SnGe2 (P3m1) by DFT-PBE -> density of states within about 0.2 eV of the Fermi energy 0.061 states/eV per atom
Ga2Sc2P3N (I4/mmm) by DFT-PBE -> E_f -0.66 eV per atom
Zr3MoC4 (No. 166), neutral carbon vacancy (next to 6 Zr), supercell of 32 atoms by DFT-r2SCAN -> density of states within about 0.4 eV of the Fermi energy 0.256 states/eV per atom
2H-TaS2 (P63/mmc), sheet, 5 layers by r2SCAN+D3(BJ)-ATM -> density of states within about 0.2 eV of the Fermi energy 0.728 states/eV per atom
Cu3Ni (No. 221) by MACE-MPA-0 (machine-learned potential) -> arithmetic mean of the Voigt and Reuss shear moduli 54.20 GPa, E_VRH 143.9 GPa, mixing energy relative to Cu and Ni in the Fm-3m structure 13.12 meV atom⁻¹, polycrystalline Poisson's ratio ν (Hill average) 0.328, longitudinal acoustic velocity (polycrystalline average) 4.891 km s⁻¹, transverse sound velocity vt of the polycrystalline aggregate 2.477 km s⁻¹
Ta2WMoS8 (No. 1), phosphorus-on-sulfur substitution (site 2 of 8), site fraction 1/16 by PBE+D3(BJ) -> energy of substitution 2.20 eV
pyrite-type OsS2 (No. 205), nitrogen-on-sulfur substitution, site fraction 1/32 by DFT-PBEsol (remark: doubtful) -> density of states within about 0.4 eV of the Fermi energy 0.164 states/eV per atom
θ-TaN (P-6m2), neutral H interstitial, 36-atom cell, N-rich by PET-MAD-S 1.6 (machine-learned potential) -> energy of formation 1.13 eV
SnPbZrTiO6 (No. 25) by DFT-HSE06 -> calculated band gap Eg 2.48 eV
Ti2AuCu (No. 99), (110) slab, 4.5-Å-thick slab by DFT-PBEsol -> surface energy σ 1.82 J/m^2
LiAg2Br3 (No. 65) by DFT-PBEsol (remark: without LO-TO splitting) -> ω_max(Γ) 199 cm^-1
HfTi2 (No. 12), (110) slab, 5.7-Å-thick slab by DFT (LDA) -> density of states within about 0.2 eV of the Fermi energy 1.231 states/eV per atom